- TaAu (space group P4/mmm): BEEF-vdW average DOS within approximately ±0.4 eV of the Fermi level 0.802 states/eV per atom, maximum zone-centre phonon frequency ω_max of the modelled cell 157.8 cm-1
- MgZnIn (space group F-43m, no. 216): LDA heat of formation -0.09 eV/atom
- ZrRhAl2 (space group Cmcm): MS2 calculated Eg 0.00 eV
- NiMgS2 (space group P-4m2, no. 115): rVV10 (remark: doubtful: the cell is unstable against strain in DFT) C11 61.75 GPa, C12 79.90 GPa, C13 14.42 GPa, C33 25.36 GPa, C44 5.34 GPa